Within rev-vdW-DF2, the reaction IrH(CO)4(g) + 2 O2(g) → Ir(s) + 4 CO2(g) + 1/2 H2(g) (remark: this method missed its lab check, putting depositions too far uphill) is found to have an electronic reaction energy of -10.18 eV, a reaction free energy with each gas at 1 bar (200 °C) of -10.60 eV, a reaction free energy with each gas at 1 bar (300 °C) of -10.70 eV and a reaction free energy with each gas at 1 bar (400 °C) of -10.81 eV.
the reaction Rh(CH2CHCH2)3(g) + 51/4 O2(g) → Rh(s) + 9 CO2(g) + 15/2 H2O(g) was studied in RPBE//rev-vdW-DF2 (remark: this method missed its lab check, putting depositions too far uphill), where its electronic reaction energy equals -53.53 eV, its reaction free energy with each gas at 1 bar (200 °C) equals -54.73 eV, its reaction free energy with each gas at 1 bar (300 °C) equals -55.06 eV and its reaction free energy with each gas at 1 bar (400 °C) equals -55.39 eV.
Within RPBE//rev-vdW-DF2, the reaction Ru(CH2CHCHCH2)(PhEt)(g) + 8 CH3OH(g) → Ru(s) + 8 CO(g) + 12 CH4(g) (PhEt: ethylbenzene) (remark: this method missed its lab check, putting depositions too far uphill) is found to have an electronic reaction energy of -3.18 eV, a reaction free energy with each gas at 1 bar (200 °C) of -11.69 eV, a reaction free energy with each gas at 1 bar (300 °C) of -13.21 eV and a reaction free energy with each gas at 1 bar (400 °C) of -14.71 eV.
Within RPBE//rev-vdW-DF2, the reaction 2 RuH2(PF3)4(g) + 3/2 Si2H6(g) → Ru2Si3(s) + 8 PF3(g) + 13/2 H2(g) (remark: this method missed its lab check, putting depositions too far uphill) is found to have an electronic reaction energy of 0.16 eV, a reaction free energy with each gas at 1 bar (200 °C) of -7.64 eV, a reaction free energy with each gas at 1 bar (300 °C) of -9.10 eV and a reaction free energy with each gas at 1 bar (400 °C) of -10.56 eV.
the reaction MoH2Cp2(g) + 20 H2O(g) → Mo(s) + 10 CO2(g) + 26 H2(g) was studied in RPBE//rev-vdW-DF2 (remark: this method missed its lab check, putting depositions too far uphill), where its electronic reaction energy equals 7.07 eV, its reaction free energy with each gas at 1 bar (200 °C) equals -4.90 eV, its reaction free energy with each gas at 1 bar (300 °C) equals -6.48 eV and its reaction free energy with each gas at 1 bar (400 °C) equals -8.13 eV.
Pt(PF3)4(g) = Pt(s) + 4 PF3(g) was studied in r2SCAN+rVV10//rev-vdW-DF2 (remark: this method missed its lab check, putting depositions too far uphill), where its electronic reaction energy equals 2.51 eV, its reaction free energy with each gas at 1 bar (200 °C) equals -0.03 eV, its reaction free energy with each gas at 1 bar (300 °C) equals -0.50 eV and its reaction free energy with each gas at 1 bar (400 °C) equals -0.97 eV.
Within rev-vdW-DF2, the reaction CoCp(CO)2(g) + 5/2 H2(g) → Co(s) + CH3CHCH2(g) + C2H4(g) + 2 CO(g) (remark: this method missed its lab check, putting depositions too far uphill) is found to have an electronic reaction energy of 0.94 eV, a reaction free energy with each gas at 1 bar (200 °C) of 0.44 eV, a reaction free energy with each gas at 1 bar (300 °C) of 0.28 eV and a reaction free energy with each gas at 1 bar (400 °C) of 0.13 eV.
the reaction 5/6 TaSi2(s) + Ta(CH3)3Cl2(g) → 7/6 SiC(s) + 11/6 TaC(s) + 1/2 SiCl4(g) + 9/2 H2(g) was studied in RPBE//rev-vdW-DF2 (remark: this method missed its lab check, putting depositions too far uphill), where its electronic reaction energy equals 0.03 eV, its reaction free energy with each gas at 1 bar (200 °C) equals -2.59 eV, its reaction free energy with each gas at 1 bar (300 °C) equals -2.97 eV and its reaction free energy with each gas at 1 bar (400 °C) equals -3.35 eV.